Computed values

Q: What does r²SCAN with semicore states give for a Zn atom (bonded to 6 O at 1.95 to 2.27 Å) in InGaZnO4 (amorphous) (defect-free, quenched sample 7) (remark: such values missed their lab check; a learned potential made the glass)?
A: The quadrupole coupling C_Q of ⁶⁷Zn is -18.7 MHz.